Simulation summary

AuS3SrY (C2/m) | DFT-PBEsol | shortest distance from Au to another atom 2.472 Å